| formula | space group | system | functional | remark | ¹⁷⁷Hf isotropic hyperfine parameter a_iso [MHz] | ¹⁷⁷Hf anisotropic hyperfine parameter b (A∥ = a + 2b) [MHz] |
|---|---|---|---|---|---|---|
| HfO2 | Pca21 | Mg on Hf's site next to Ta on Hf's site, charge -2, spin 1/2, about C1 symmetry, nucleus: Hf with 7 O at 2.04 to 2.23 Å, 3.45 Å from the atom with the most spin | PBEsol on HSE06 geometries | hardly checked against measurements for such a metal; the electron may be partly the host's own; the isotropic part lacks core polarization | 26.0 | -0.52 |